First-principles data

Formula & Symmetry & Case & Method & Remark & Result \\
\hline
AlClS & P3m1 & atomically thin sheet, 2 layers & HSE06+D3 & doubtful & electron affinity (EA) 5.50 eV \\
MgC2 & P42/mnm & (110) surface, 11.1 Å film & MGGAC & - & calculated energy gap 3.21 eV \\